DFT results

Compound, Symmetry, Case, Theory, Lowest q = 0 optical phonon frequency ν_opt (minus sign if imaginary) [cm⁻¹]
HfNi2, Fd-3m, on the lattice of HfW2, DFT (PBE), -76.14
MgAgZnGe, F-43m, -, SevenNet-l3i5 (machine-learned potential), 80.47